DFT results

Crystal & Symmetry & System & Method & Remark & Result & experiment \\
\hline
Hf2Ti2C3N & R-3m & - & PET-OMat-S (machine-learned potential) & - & Hill-averaged shear modulus G_H 170.2 GPa; Young's modulus E in the Hill approximation 411.6 GPa; stiffness matrix element C11 462.8 GPa; stiffness matrix element C12 123.9 GPa; stiffness matrix element C13 124.2 GPa; stiffness matrix element C33 450.2 GPa & - \\
rock-salt NbC & - & - & PBE+SOC & - & density of electronic states g(E) within roughly 0.2 eV on either side of the Fermi level 0.368 states/eV per atom; average Fermi velocity 7.986 10⁵ m/s & - \\
graphite (C) & P63/mmc, hexagonal & +3% equibiaxial strain in (0001), other strain components zero & GFN1-xTB (tight binding) & - & elastic strain energy 66.02 meV/atom; mean in-plane stress σ_∥ (positive = tensile) 38.51 GPa & - \\
S4 Sn1 W1 & P3m1, trigonal & - & r2SCAN+rVV10 & - & density of electronic states g(E) within roughly 0.2 eV on either side of the Fermi level 0.215 states/eV per atom & - \\
Na1 Sb1 Sn1 & P4/nmm, tetragonal & - & DFT (PBE) & doubtful & lowest zone-center optical phonon frequency (negative if imaginary) 23.39 cm⁻¹ & - \\
InGa2AlO6 & R3 & - & GW (G0W0@PBE) & - & computed E_g^dir 4.508 eV & - \\
Ag1 In1 O6 Si2 & I-42m, tetragonal & under 8 GPa pressure & PW91 & - & computed E_gap 0.22 eV & - \\
O6 Pb1 Sn1 Sr1 Ti1 & Pmm2, orthorhombic & using the BaSrTiSnO6 cell parameters & RPBE & - & computed E_g^dir 2.856 eV & - \\
La2 O9 Ti3 Y1 & P-3m1, trigonal & under 6 GPa pressure & DFT (PBE) & - & lattice parameter a 5.511 Å; c-axis length 6.728 Å; crystal density 6.139 g/cc; average distance from each atom to its closest neighbor 2.098 Å; shortest Ti nearest-neighbour distance 1.945 Å; largest Ti–ligand distance in the first coordination shell 1.949 Å & - \\
Al1 Ba2 O6 Ta1 & P4/mmm, tetragonal & -2% isotropic strain within the (001) plane & DFT (PBEsol) & doubtful & electron effective mass 0.40 m_e & - \\
Ba1 Ca2 Pb1 S1 & P4/mmm, tetragonal & - & MACE-MPA-0 (machine-learned potential) & - & heat of formation -1.01 eV per atom & - \\
delta-MoN & P63mc, hexagonal & [0001] axis strained uniaxially by -0.5% & DFT (PBE) & - & density of electronic states g(E) within roughly 0.4 eV on either side of the Fermi level 0.402 states/eV per atom; elastic strain energy 0.553 meV/atom; uniaxial tensile stress (negative in compression) -2.965 GPa & - \\
Bi1 In1 & P4/nmm, tetragonal & [001] axis strained uniaxially by +2.4% & DFT (PBEsol) & - & density of electronic states g(E) within roughly 0.2 eV on either side of the Fermi level 0.253 states/eV per atom; average Fermi velocity 6.764 10⁵ m/s; elastic strain energy 0.722 meV/atom; uniaxial tensile stress (negative in compression) 0.463 GPa & - \\
Mo2 S8 V1 W1 & P3m1, trigonal & +3% isotropic strain within the (0001) plane & DFT (PBE) & - & net magnetization 0.06 μB/atom & - \\
Al2 O6 Pb1 Sr1 & R32, rhombohedral & - & DFT (PBEsol) & - & crystal density 6.935 g/cc; average distance from each atom to its closest neighbor 1.982 Å; lattice parameter a 5.316 Å; c-axis length 13.05 Å; average distance from the Pb site to its 3 nearest neighbors 2.176 Å & - \\
KMgAs & P4/nmm & +1.5% biaxial strain in the (100) plane & DFT (PBE) & without LO-TO splitting & highest phonon wavenumber at q = 0 (without LO–TO splitting) 285 cm⁻¹ & - \\
Hf1 Mg4 N8 Si2 Sn1 & P1, triclinic & - & DFT (PBEsol) & - & crystal density 4.781 g/cc; average distance from each atom to its closest neighbor 1.867 Å; lattice parameter a 5.202 Å; b 5.651 Å; c-axis length 6.648 Å; average distance from the Hf site to its 4 nearest neighbors 2.040 Å & - \\
hexagonal Ge2Sb2Te5 & - & using the Ge2Bi2Te5 cell parameters & r2SCAN+rVV10 & - & computed E_g^dir 0.581 eV & unstrained Ge2Sb2Te5 (hexagonal, P-3m1): optical gap 0.5 eV \\
K1 Li1 Nb2 O6 & R3, rhombohedral & - & DFT (PBE) & doubtful & electron effective mass 0.99 m_e & - \\
Ca2 O6 Sc1 Ta1 & I4/m, tetragonal & - & MACE-MPA-0 (machine-learned potential) & - & heat of formation -3.33 eV per atom & - \\
As5 Ga3 In2 & R3m, rhombohedral & - & HSE06+D3(BJ) & - & computed E_g^dir 0.594 eV & Ga0.6In0.4As (alloy, F-43m): band gap 0.9 eV (polycrystal, direct, n-type, extrapolated to 0 K, optical absorption) \\
SnWO5 & Pm & - & HSE06@PBE & - & computed E_g^dir 2.689 eV & - \\
Bi1 Mn1 Sb1 Te4 & - & nanosheet, biaxially strained in plane by +3.6% & r2SCAN+rVV10 & - & electron effective mass 0.11 m_e & - \\
rock-salt HfN & Fm-3m & +1.5% biaxial strain in the (001) plane, other dimensions held & DFT (PBEsol) & - & density of electronic states g(E) within roughly 0.2 eV on either side of the Fermi level 0.303 states/eV per atom; average Fermi velocity 10.84 10⁵ m/s; elastic strain energy 11.33 meV/atom; mean in-plane stress σ_∥ (positive = tensile) 10.15 GPa & - \\
Al4 Ga1 In1 N6 & P3m1, trigonal & - & DFT-LDA & - & lattice parameter a 3.164 Å; c-axis length 15.46 Å; crystal density 4.664 g/cc; average distance from each atom to its closest neighbor 1.902 Å; shortest In nearest-neighbour distance 2.048 Å; largest In–ligand distance in the first coordination shell 2.167 Å & - \\
Ge2 Nb1 Sc1 & Pmn21, orthorhombic & - & DFT (PBE) & - & computed E_gap 0.00 eV & - \\
Mn1 Te1 & P63/mmc, hexagonal & under 3 GPa pressure & DFT (PBE) & - & average Fermi velocity 3.074 10⁵ m/s; largest local magnetic moment (spin contribution) 3.495 μB & Mn1 Te1 (NiAs type, P63/mmc) at ambient pressure: ordered moment 5 μB (for Mn) \\
Be1 In1 P1 & P4/nmm, tetragonal & - & WC & - & density of electronic states g(E) within roughly 0.2 eV on either side of the Fermi level 0.214 states/eV per atom & - \\
Ge1 In1 O7 Sc1 Si1 & C2, monoclinic & C2-type order, 0% pairs of dissimilar atoms & LAK & doubtful: it includes the strain energy of another functional's geometry & E − E(P1 ordering) -0.092 meV/atom & - \\
InAlO3 & R3c & +2.25% biaxial strain in the (0001) plane & SevenNet-0 (machine-learned potential) & - & mean atomic volume 10.9 Å³/atom & - \\
Al1 B5 N6 & P-6m2, hexagonal & - & DFT-LDA & doubtful: it includes the strain energy of another functional's geometry & heat of formation -1.23 eV per atom & - \\
Cu1 O1 Sb1 Se1 & R3m, rhombohedral & under 8 GPa pressure & revPBE & - & computed E_g^dir 1.114 eV & - \\